Simulation summary

Q: What does RPBE//r²SCAN+rVV10 give for the etch reaction GaF3(s) + 3 H2(g) → GaH3(g) + 3 HF(g) of GaF3 (bulk) (space group R-3c) (remark: only r2SCAN+rVV10 has a lab check's verdict)?
A: The net reaction energy per atom removed is 2.79 eV.